According to r2SCAN meta-GGA, LaPdTl intermetallic (P-62m, #189) has a closest Pd–Tl contact distance of 2.87 Å and a closest La–Pd contact distance of 3.14 Å.
According to r2SCAN meta-GGA, Y2Pd9Sb (yttrium palladium antimonide) (P4/mmm, #123) has an atomic volume of 16.8 Å³ per atom.
At the r2SCAN meta-GGA level, EuAg4Sb2 (europium silver antimonide) (R-3m, #166) shows an average Bader volume per Eu atom of 21.2 Å³, an average Bader volume per Ag atom of 19.5 Å³ and an average Bader volume per Sb atom of 29.9 Å³.
According to r2SCAN meta-GGA, Ti2AgZn3 intermetallic (P4/mmm, #123) has a shear modulus of 55.9 GPa, a modulus of elasticity of 144 GPa, a ν of 0.29, a mass per unit volume of 7.16 g/cm^3, a bulk modulus B of 112 GPa and a universal anisotropy of 0.90.